First-principles data

With HSE06 hybrid DFT, we obtain for the Rh4CuAl5(101) surface (P4/mmm, tetragonal) (film 11.6 angstroms in thickness) a calculated VBM–CBM gap of 0.00 eV.

With HSE06 hybrid DFT, we obtain for O incorporated on the N sublattice in Sc3SnCN (P-3m1, trigonal) (on 1 of 6 sublattice sites) (remark: doubtful: it includes the strain energy of another functional's geometry) a substitutional energy of -2.01 eV.

With GGA-PBEsol, we obtain for the Ce2O2S(10-11) surface (P-3m1, trigonal) (film 12.1 angstroms in thickness) a γ_surf of 1.35 J/m^2.

Calculations on a neutral vacancy on the Ru sublattice in RuAg2Zn5 (Fmmm, orthorhombic) (supercell size: 32 atoms) with HSE12 yield a density of states N(E) averaged over approximately EF ± 0.4 eV of 0.245 states/eV per atom.

With WC, we obtain for the Rb2TeCl6(101) surface (I4/m, tetragonal) (film 5.9 angstroms in thickness) (remark: doubtful: it includes the strain energy of another functional's geometry) a γ_surf of 0.04 J/m^2.

Calculations on Nb incorporated on the Ti sublattice in TiMnGa4 (P4/mmm, tetragonal) (on 1 of 4 sublattice sites) with HISS yield a density of states N(E) averaged over approximately EF ± 0.4 eV of 0.184 states/eV per atom.

With HSE06 hybrid DFT, we obtain for Mo incorporated on the W sublattice in Co2WSi2 (I4/mmm, tetragonal) (on 1 of 5 sublattice sites) a substitutional energy of -0.61 eV.

With PBEsol+D3(BJ), we obtain for Ge incorporated on the Al sublattice (site 4 of 4) in InAl2P3 (P3m1, trigonal) (on 1 of 16 sublattice sites) (remark: doubtful: it includes the strain energy of another functional's geometry) a substitutional energy of 1.58 eV.

With mBEEF, we obtain for Cl incorporated on the S sublattice in ZrS (P4/nmm, tetragonal) (on 1 of 16 sublattice sites) a density of states N(E) averaged over approximately EF ± 0.4 eV of 0.549 states/eV per atom.

Calculations on Si incorporated on the As sublattice (next to 1 Al and 3 Ga) in Ga3Al3P2As4 (Pmm2, orthorhombic) (doped with 6.25% silicon) with r2SCAN meta-GGA yield a calculated largest energy gap near the Fermi level of 1.463 eV and a calculated ε(lowest unoccupied) − ε(highest occupied) of 0.000 eV.

Calculations on the D019 MoIr3(0001) surface (film 4.4 angstroms in thickness) with r2SCAN meta-GGA yield a calculated VBM–CBM gap of 0.00 eV.

Calculations on Pt incorporated on the Ag sublattice in AgInSe2 (R-3m, rhombohedral) (on 1 of 7 sublattice sites) with GGA-PBEsol yield a substitutional energy of 0.20 eV.

With r2SCAN meta-GGA, we obtain for Ge incorporated on the Nb sublattice in Nb2C (P-3m1, trigonal) (on 1 of 18 sublattice sites) a density of states N(E) averaged over approximately EF ± 0.4 eV of 0.367 states/eV per atom.

Calculations on CaNb2O6 (C2/m, monoclinic) with HSE06 hybrid DFT yield a shortest interatomic distance of 1.793 angstrom.

With r2SCAN+D3(BJ)-ATM, we obtain for Sb incorporated on the Sn sublattice (site 4 of 4) in Au2InSn3 (P-6m2, hexagonal) (on 1 of 18 sublattice sites) (remark: doubtful) a substitutional energy of 0.20 eV.

With MACE-MPA-0 (machine-learned potential), we obtain for Ru substituting for V in A15 V3Pd (Pm-3n) (1 in 24) a substitutional energy of -0.22 eV.